First-principles data

hexagonal La2O3 (P-3m1), F on O's site next to Sr on La's site, charge +1, spin 1/2, on the O site with 6 La at a mean 2.73 Å, about C1 symmetry, nucleus: Sr with 6 O at 2.38 to 2.83 Å and 1 F at 2.82 Å, part of the defect, 2.83 Å from the atom with the most spin by HSE06 (remark: a lower, rearranged state exists; the isotropic part lacks core polarization) → smallest-magnitude principal value of the ⁸⁷Sr hyperfine tensor 2.50 MHz, ⁸⁷Sr hyperfine principal value A2 (ordered by magnitude) 4.66 MHz, largest-magnitude principal value of the ⁸⁷Sr hyperfine tensor 4.78 MHz